DFT results

PBEsol gives the (11-20) hexagonal SrPd2In surface (P6_3/mmc) (9.2 Å thick layer) a surface energy σ of 1.0 J m-2.

r²SCAN predicts that hexagonal LiBaBi (P6_3/mmc) has an electron effective mass m* of 0.35 m0.

HSEsol gives the (11-20) rhombohedral In3Ga2PSb4 surface (R3m) (8.8 Å thick layer) (remark: doubtful: this k-mesh is coarse for a metal) an electron affinity (EA) of 3.8 eV.

HSE06 predicts that Pt on the Ru site in tetragonal BaLaRu2Ge2 (P4mm) (1 of 8 replaced) has a density of states N(E) averaged over approximately E_F ± 0.4 eV of 0.523 states/eV per atom.

MS-PBEl predicts that Hf substituting for Mo in Mo3Ir (Pm-3n) (1 in 24) has a density of states N(E) averaged over approximately E_F ± 0.4 eV of 1.053 states/eV per atom.

r2SCAN+D3(BJ) predicts that the (11-20) surface of Mo3Ru5 (P-6m2) (6.8 Å film) has a vacuum work function of 4.2 eV.

r²SCAN predicts that vanadium on the Ta site in double perovskite strontium yttrium tantalate (1 of 4 replaced) has a lattice parameter a of 5.785 Å, a lattice constant b of 5.845 Å, a c-axis lattice parameter of 10.02 Å, an average bond length at the dopant site (6 nearest neighbors) of 1.905 Å and a volumetric strain based on volume per atom of -1.555 %.

r2SCAN+D3(BJ) gives a two-dimensional (2D) nanosheet of monoclinic Sn3PtS8 (P2/m) (1-layer-thick film) a cleavage energy E_cl of 0.3 J m-2.

HSE06 gives a neutral vacant Ge site (next to 4 Sn) in tetragonal ordered Sn0.5Ge0.5 (P-4m2) (32-atom supercell, Ge-rich conditions) (remark: doubtful: it includes the strain energy of another functional's geometry) a defect formation energy of 1.7 eV.

PBEsol predicts that the (100) surface of Mg5La2Sc (I4/mmm) (12.5 Å film) (remark: doubtful: the cell's symmetry or starting geometry may have kept it from a lower structure) has a surface energy σ of 0.9 J m-2.

HISS+SOC predicts that the (010) surface of Ca2ScSbO6 (P21/c) (11.3 Å film) has a calculated band gap E_g of 4.8 eV.

PBEsol predicts that monoclinic MgYPd4SnPb (C2/m) has a formation energy of -0.7 eV atom⁻¹.

HSE06 gives Cu on the Al site in trigonal Co2AlSi2 (P-3m1) (1 of 6 replaced) a density of states N(E) averaged over approximately E_F ± 0.4 eV of 0.250 states/eV per atom.

r²SCAN predicts that the (1 0 0) tetragonal Nb2Pd surface (I4/mcm) (12.6 Å thick layer) has a surface energy σ of 2.0 J m-2.

HSE06 gives the (100) surface of LaPdGe2Si (I4mm) (6.7 Å film) a calculated band gap E_g of 0.0 eV.

PBEsol predicts that the (1 1 0) tetragonal Mg4ScRh5 surface (P4/mmm) (4.4 Å thick layer) has a density of states N(E) averaged over approximately E_F ± 0.2 eV of 1.059 states/eV per atom.

PBEsol gives monoclinic PbCd3Se4 (Cm) an electron effective mass m* of 0.28 m0.

TM predicts that the (1 0 0) tetragonal TiNi3 surface (I4/mmm) (7.1 Å thick layer) (remark: doubtful: it includes the strain energy of another functional's geometry) has a surface energy σ of 3.0 J m-2.

MS-PBEl predicts that the (100) surface of HfZr2Ga2 (P4/mbm) (10.8 Å film) has a density of states N(E) averaged over approximately E_F ± 0.2 eV of 1.203 states/eV per atom.

PBEsol predicts that Ca4MoW2SeO16 (P2) (remark: doubtful) has an electron effective mass m* of 4.52 m0.

PBEsol gives rhombohedral MgCd2Zn2Se5 (R3m) a Debye temperature from elastic wave velocities of 218.2 K.

HSE06 predicts that CsThS2F (P21/m) has a mean atomic volume of 32 Å³ per atom.

HISS gives orthorhombic MnFe3Co (Cmmm) (remark: doubtful: the run may have ended in a false, metastable or unconverged electronic or spin state) a density of states N(E) averaged over approximately E_F ± 0.2 eV of 0.238 states/eV per atom and a spin polarization near the Fermi level of -21.63 %.

HSE06 gives Ti substituting for V (site 1 of 3) in V6MoRu (P4/mmm) (1 in 24) a density of states N(E) averaged over approximately E_F ± 0.4 eV of 0.855 states/eV per atom.

r²SCAN predicts that Hg substituting for Al (site 3 of 3) in RuAl6 (Cmcm) (1 in 24) has a density of states N(E) averaged over approximately E_F ± 0.4 eV of 0.255 states/eV per atom.

PET-OMAD-S (machine-learned potential) predicts that monoclinic ordered ZrTe1.25S0.75 (Cm) (remark: doubtful: it includes the strain energy of another functional's geometry) has a formation energy referenced to the P63mc phases of ZrTe2 and ZrS2 of 5.403 meV atom⁻¹.

r2SCAN+SOC predicts that monoclinic NaLiMnBr2Cl2 (Pm) (remark: doubtful) has an electron effective mass m* of 2.07 m0.

r2SCAN+rVV10 predicts that In on the Sn site in tetragonal SrLa2Sn2 (P4/mbm) (1 of 12 replaced) has a substitution energy of 0.8 eV.

PBEsol predicts that trigonal RbLiHgF6 (P312) has a density of states N(E) averaged over approximately E_F ± 0.2 eV of 1.114 states/eV per atom.

BLYP predicts that the (0 0 1) orthorhombic Rh2B surface (Pnnm) (9.4 Å thick layer) has a vacuum work function of 4.8 eV.

r2SCAN+D3(BJ) predicts that the (0 0 1) cubic BaPdGe surface (P2_13) (10.1 Å thick layer) has a vacuum work function of 3.0 eV.

AM05 gives Bi on the Ca site (next to 5 Br and 1 Cl) in monoclinic ordered CaBr1.5Cl0.5 (Pm) (1 of 8 replaced) a net magnetic moment of the simulation cell (spin only) of 0.999 μB and a maximum site-projected spin moment of 0.567 μB.